Simulation summary

## the reaction CH3OH* + I* → CH3O* + HI* on Mo(110)
harmonic transition-state theory on r2SCAN+rVV10//rev-vdW-DF2 results
remark: the same calculation in rev-vdW-DF2 missed its lab check on barriers
log10 of the site-normalized forward rate constant in s⁻¹ at unit coverages, 200 °C: -0.7
log10 of the site-normalized forward rate constant in s⁻¹ at unit coverages, 300 °C: 1.6
log10 of the site-normalized forward rate constant in s⁻¹ at unit coverages, 400 °C: 3.2
log10 of the backward rate constant in site⁻¹ s⁻¹ at 300 °C and unit coverages: 9.4

## the reaction HCOOH* → HCO* + OH* on Ru(0001) precovered with 9.8 CO per nm², 1.02 nm² cell
harmonic transition-state theory on optB88-vdW//rev-vdW-DF2 results
remark: the same calculation in rev-vdW-DF2 missed its lab check on clean surfaces' barriers; the barrier may be too high, as the path starts above the reactants' lowest state
log10 k_f(200 °C) in s⁻¹: 0.7
log10 k_f(300 °C) in s⁻¹: 2.6
log10 k_f(400 °C) in s⁻¹: 4.0
log10 of the backward rate constant in site⁻¹ s⁻¹ at 300 °C and unit coverages: 3.0

## AlH2(hfac)* dissociation to AlH2* + hfac* on the (111) face of rhodium, hfac: hexafluoroacetylacetonate
harmonic transition-state theory on RPBE//rev-vdW-DF2 results
remark: only an estimate, as no saddle converged
log10 k_f(200 °C) in s⁻¹: 1.0
log10 k_f(300 °C) in s⁻¹: 3.1
log10 k_f(400 °C) in s⁻¹: 4.6
log10 γ at 300 °C, γ = reaction probability per gas-surface collision: -9.7